YSc5WO12 [P1] (-1% isotropic strain within the (001) plane) was studied in r2SCAN, where its unit cell dimension a equals 5.999 Å, its cell length b equals 6.092 Å, its c equals 6.272 Å, its crystallographic density Dx equals 5.204 g/cm³, its mean nearest-neighbour (NN) spacing equals 1.999 Å and its smallest first-neighbour distance of oxygen equals 1.897 Å.

SrMgCuSi2 [I-4m2] (same cell size and shape as SrMgAuSi2) was studied in PBEsol, where its phonon-limited in-plane resistivity ρab at room temperature equals 12.81 μΩ-cm, its phonon-limited electrical resistivity ρc at room temperature equals 16.40 μΩ-cm, its electron-phonon mass enhancement parameter λ equals 0.219 and its electron mean free path (EMFP) at room temperature equals 15.73 nm.

Within PBEsol, CsRbSr2Bi2 [P4mm] (remark: doubtful) is found to have a one-third of the trace of the high-frequency dielectric tensor of 7.148, an average lattice thermal conductivity at room temperature of 0.536 W/m·K, a 300 K lattice thermal conductivity (LTC) transverse to the c axis of 0.628 W/m·K, a lattice thermal conductivity κL along c at room temperature of 0.352 W/m·K, an average lattice thermal conductivity of the isotopically pure crystal at room temperature of 0.537 W/m·K and an orientationally averaged refractive index in the long-wavelength limit of 2.674.

Within ωB97X, BaLaNO [R3m] (+1.5% biaxial strain in the (10-10) plane, other dimensions held) is found to have a calculated Eg of 6.77 eV.